{"compound": "Sr3MgPtO6", "space_group": "R-3c", "system": "-0.8% uniaxial strain along [1-100]", "method": "DFT (LDA)", "remark": "doubtful", "average electron effective mass [m_e]": 3.34}
{"compound": "rutile SnO2", "space_group": "P42/mnm", "method": "DFT-r2SCAN", "calculated direct gap E_g,dir [eV]": 1.583, "measured": "band gap = 3.5 eV (rutile)"}